Calculated properties

| Crystal | Space group | Case | Method | Result |
|---|---|---|---|---|
| ordered Ge$_{1.5}$Si$_{1.5}$N$_4$ | Pm, #6 | under uniaxial strain of +0.75% in the [100] direction | PET-OMAD-S+D3(BJ) (machine-learned potential) | elastic strain energy 0.465 meV atom⁻¹; σ$_{uniaxial}$ (tensile > 0) 1.788 GPa |
| Sb$_2$OTe$_2$ | - | nanosheet, -0.75% equibiaxial in-plane strain | PET-MAD-S 1.6+D3(BJ) (machine-learned potential) | elastic strain energy 0.766 meV atom⁻¹; mean normal membrane stress (tension positive) -0.354 N/m |